Computed values

At the PBEsol on r2SCAN+rVV10 geometries level, a free-standing HfO₂ slab (parent phase: monoclinic P21/c, orientation: (-111), cation layers: 6) (bare, doped with 1 N for O and 1 F for O per 44 Å² cell, dopants in the second cation layer) (remark: the same calculation in r2SCAN+rVV10 missed its lab check) shows a segregation energy from the film's middle (negative if favorable) of -0.121 eV per N.